Computed values

vanadium monoselenide (VSe) (P6<sub>3</sub>/mmc, #194), uniaxially strained by -1% along [0001]
functional: WC
remark: not the ground state
mean density of states in a window of roughly ±0.2 eV centred on E<sub>F</sub>: 0.943 states/eV per atom
average Fermi velocity: 2.406 10⁵ m/s
spin polarization near the Fermi level: 58.09 %
largest single-site spin moment (m<sub>max</sub>): 2.228 μ_B

B2 RuAl (Pm-3m), -1.5% uniaxial strain along [111]
functional: r²SCAN-L
mean density of states in a window of roughly ±0.2 eV centred on E<sub>F</sub>: 0.791 states/eV per atom
average Fermi velocity: 5.519 10⁵ m/s
intraband plasma frequency ω<sub>p</sub> (isotropic average): 7.763 eV
bare in-plane plasma frequency ω<sub>p</sub>,ab: 7.726 eV
ω<sub>p</sub> ∥ c: 7.835 eV
direction-averaged resistivity scaling figure of merit (ρ<sub>0λ</sub>): 5.590 10⁻¹⁶ Ω m²

Zr<sub>2</sub>PdGe (P4/mmm, #123)
functional: rev-vdW-DF2
mean density of states in a window of roughly ±0.2 eV centred on E<sub>F</sub>: 0.883 states/eV per atom
average Fermi velocity: 3.435 10⁵ m/s

Zr4Al (I4/m)
functional: r²SCAN-L
mean density of states in a window of roughly ±0.2 eV centred on E<sub>F</sub>: 1.272 states/eV per atom

PtPdNi<sub>2</sub>Si<sub>2</sub> (P4mm, #99), uniaxially strained by +1.6% along [001]
functional: HSE06
mean density of states in a window of roughly ±0.2 eV centred on E<sub>F</sub>: 0.109 states/eV per atom
E<sub>strained</sub> − E<sub>unstrained</sub>: 2.620 meV per atom
uniaxial stress (tension positive): 4.313 GPa

La<sub>2</sub>Cu<sub>2</sub>SbP (P-6m2, #187), in the La<sub>2</sub>Pt<sub>2</sub>SbP lattice
functional: HSE06
mean density of states in a window of roughly ±0.2 eV centred on E<sub>F</sub>: 0.749 states/eV per atom

TiPd<sub>7</sub> (Fm-3m, #225), +3% biaxial strain parallel to (001), zero out-of-plane strain
functional: HSE06
mean density of states in a window of roughly ±0.2 eV centred on E<sub>F</sub>: 0.595 states/eV per atom
E<sub>strained</sub> − E<sub>unstrained</sub>: 29.89 meV per atom
average in-plane stress (tensile positive): 9.954 GPa

WPtAg (P4/nmm), -1.2% biaxial strain in the (001) plane
functional: HSEsol
mean density of states in a window of roughly ±0.2 eV centred on E<sub>F</sub>: 0.340 states/eV per atom
E<sub>strained</sub> − E<sub>unstrained</sub>: 5.078 meV per atom
average in-plane stress (tensile positive): -4.552 GPa

Ge4C (R3m), +2% biaxial strain in the (0001) plane
functional: LDA
mean density of states in a window of roughly ±0.2 eV centred on E<sub>F</sub>: 0.095 states/eV per atom

In<sub>2</sub>Bi<sub>2</sub>S<sub>5</sub> (P-3m1, #164)
functional: vdW-DF-C09
mean density of states in a window of roughly ±0.2 eV centred on E<sub>F</sub>: 0.218 states/eV per atom

CoCuPd<sub>8</sub> (Cmmm, #65)
functional: r2SCAN
mean density of states in a window of roughly ±0.2 eV centred on E<sub>F</sub>: 1.076 states/eV per atom
spin polarization near the Fermi level: -58.14 %
largest single-site spin moment (m<sub>max</sub>): 2.384 μ_B

Pt<sub>3</sub>B (P6<sub>3</sub>22, #182)
functional: vdW-DF-cx
mean density of states in a window of roughly ±0.2 eV centred on E<sub>F</sub>: 0.368 states/eV per atom

SrCaPt<sub>3</sub>Zn (R3m, #160), uniaxially strained by +1.5% along [1-100]
functional: PBEsol+SOC
mean density of states in a window of roughly ±0.2 eV centred on E<sub>F</sub>: 0.293 states/eV per atom

In<sub>3</sub>SeS (P2/m, #10)
functional: vdW-DF3-opt2
mean density of states in a window of roughly ±0.2 eV centred on E<sub>F</sub>: 0.248 states/eV per atom

MgGe<sub>2</sub> (R-3m, #166)
functional: LDA
mean density of states in a window of roughly ±0.2 eV centred on E<sub>F</sub>: 0.261 states/eV per atom
average Fermi velocity: 8.014 10⁵ m/s

Pt<sub>2</sub>CdAl (P4/mmm, #123)
functional: HSE06
mean density of states in a window of roughly ±0.2 eV centred on E<sub>F</sub>: 0.234 states/eV per atom

MgRhSi (P-62m)
functional: HSE06
mean density of states in a window of roughly ±0.2 eV centred on E<sub>F</sub>: 0.271 states/eV per atom

Co<sub>2</sub>GaGe (Fm-3m, #225), biaxial ε<sub>∥</sub> = +4.5%, (001) plane
functional: r2SCAN
mean density of states in a window of roughly ±0.2 eV centred on E<sub>F</sub>: 0.346 states/eV per atom
average Fermi velocity: 5.768 10⁵ m/s
spin polarization near the Fermi level: 12.66 %
largest single-site spin moment (m<sub>max</sub>): 0.856 μ_B
E<sub>strained</sub> − E<sub>unstrained</sub>: 37.92 meV per atom
average in-plane stress (tensile positive): 10.99 GPa

Na<sub>3</sub>ZnF<sub>6</sub> (R3, #146)
functional: BEEF-vdW
remark: doubtful: the average over energy may be far from the value at the Fermi level itself, and can even change the other way
mean density of states in a window of roughly ±0.2 eV centred on E<sub>F</sub>: 1.168 states/eV per atom

Ti<sub>2</sub>Ni (I4/mmm, #139), biaxial ε<sub>∥</sub> = +2.4%, (001) plane
functional: r²SCAN+rVV10
mean density of states in a window of roughly ±0.2 eV centred on E<sub>F</sub>: 0.682 states/eV per atom
average Fermi velocity: 3.805 10⁵ m/s
E<sub>strained</sub> − E<sub>unstrained</sub>: 10.73 meV per atom
average in-plane stress (tensile positive): 5.104 GPa

LaIrSb2 (P4/nmm)
functional: BLYP
remark: doubtful: it relaxed to a cell whose proportions differ from the given one's by over 8%
mean density of states in a window of roughly ±0.2 eV centred on E<sub>F</sub>: 0.806 states/eV per atom

PtSSe (R-3m, #166), under +5.4% shear between [1-100] and [0001]
functional: LDA
mean density of states in a window of roughly ±0.2 eV centred on E<sub>F</sub>: 0.151 states/eV per atom
E<sub>strained</sub> − E<sub>unstrained</sub>: 1.611 meV per atom
shear stress component: 0.330 GPa

VRuCoSi<sub>3</sub> (R3m, #160), at 3 GPa
functional: PBEsol
mean density of states in a window of roughly ±0.2 eV centred on E<sub>F</sub>: 0.711 states/eV per atom

LaPd<sub>2</sub>Ga (R-3m, #166), in the LaNi<sub>2</sub>Ga lattice
functional: HSE06
mean density of states in a window of roughly ±0.2 eV centred on E<sub>F</sub>: 0.433 states/eV per atom
average Fermi velocity: 6.311 10⁵ m/s